Computed values

## ZrHfCN (P3m1), point defect Se_N, 1 out of 9
PET-OMAD-S (machine-learned potential) results
energy of substitution: 3.31 eV

## GaAlP2 (R3m), Zn substituting for Al, 1 in 7
MACE-MPA-0 (machine-learned potential) results
energy of substitution: 0.51 eV